Sn5GeSe6 [C2/m], (010) surface, 12.5 Å film | DFT-PBEsol | ionisation energy 4.53 eV
Mg5NiO6 [C2/m], neutral Mg vacancy (site 1 of 3), 36-atom cell | DD-r2SCANH | theoretical gap between the highest occupied and lowest unoccupied levels 0.000 eV | total spin magnetic moment of the cell 4 μ_B | maximum spin magnetic moment on a single atom 1.599 μ_B
Co5 Fe8 Ni3 [P4mm, No. 99], Ru incorporated on the Fe sublattice (site 8 of 8), 12.5% Ru | r2SCAN+rVV10 | electronic DOS in a window of about ±0.4 eV centered on the Fermi energy 0.754 states/eV per atom | spin polarization near the Fermi level -59.44 % | total spin magnetic moment of the cell 34.58 μ_B | maximum spin magnetic moment on a single atom 3.184 μ_B
Ni3 Se4 Te2 (110) [C2/m, No. 12], 7.2 Å film | DFT-r2SCAN | WF 5.34 eV
Ir1 Sn1 [P-3m1, No. 164], Sb incorporated on the Ir sublattice, 1 in 18 | DFT-HSE06 (remark: doubtful) | ΔE$_{sub}$ 1.51 eV
Ta1 Zn7 [Fm-3m, No. 225], In incorporated on the Zn sublattice (next to 12 Zn), 1 in 28 | DFT-PBEsol | ΔE$_{sub}$ 0.29 eV
Au3 Cu1 Ga4 Sr2 [C222, No. 21] | AM05 | electronic DOS in a window of about ±0.4 eV centered on the Fermi energy 0.456 states/eV per atom
Cu1 Li2 Ni1 O4 [P2/m, No. 10], Ag incorporated on the Ni sublattice, 1 in 4 | DFT-r2SCAN | cell length a 5.014 angstrom | lattice constant b 2.787 angstrom | c 5.081 angstrom | average bond length at the dopant site (6 nearest neighbors) 2.067 angstrom | change in cell volume per atom 3.191 %
Cd3 S4 Se3 Zn4 [R3m, No. 160] | vdW-DF2 | theoretical width of the largest electronic gap close to E$_F$ 0.549 eV | theoretical gap between the highest occupied and lowest unoccupied levels 0.549 eV
Ga2Al3BAs6 [Cm], neutral Ga interstitial, 72-atom cell, from the pure elements | DFT-HSE06 (remark: doubtful: it includes the strain energy of another functional's geometry) | defect formation energy 1.41 eV
Al1 Mg1 Pt6 [P4/mmm, No. 123], neutral Al vacancy, 32-atom cell | DFT-r2SCAN | electronic DOS in a window of about ±0.4 eV centered on the Fermi energy 0.713 states/eV per atom
Ir1 Ru1 Sc2, slab cut parallel to the (110) plane, about 9 Å thick, with Pt for the outermost Ir | DFT-HSE06 | WF 4.16 eV